DFT results

According to LAK on r2SCAN geometries, an In atom (bonded to 4 O; to 5 O without the defect; 2.46 Å from the defect) at an O vacancy (charge 0; the missing O was bonded to 1 In, 2 Ga and 1 Zn; nearest metals Zn at 1.7 Å, Ga at 1.8 Å, Ga at 1.9 Å, In at 2.5 Å and Zn at 3.7 Å) in a-InGaZnO4 (low density, 5.24 g/cc) (remark: such values missed their lab check, which had only other elements; a learned potential made the glass) has a quadrupole coupling C_Q of ¹¹⁵In of 285 MHz.